{"compound": "trigonal Au2 Cs1 K1 Te2", "space_group": "P-3m1", "method": "r2SCAN+rVV10", "Fermi-level DOS including spin-orbit effects [per eV per atom]": 0.02}
{"compound": "cubic Co6 Sc12 Sn1", "space_group": "Im-3", "method": "r2SCAN", "Fermi-level DOS including spin-orbit effects [per eV per atom]": 0.40}
{"compound": "orthorhombic Mg2 Pd7 Sb2", "space_group": "Imm2", "method": "r2SCAN", "Fermi-level DOS including spin-orbit effects [per eV per atom]": 0.33}
{"compound": "hexagonal Al1 Pt2 Zr1", "space_group": "P6_3/mmc", "method": "r2SCAN", "Fermi-level DOS including spin-orbit effects [per eV per atom]": 0.53, "atomization energy per atom with SOC [eV atom⁻¹]": 6.09}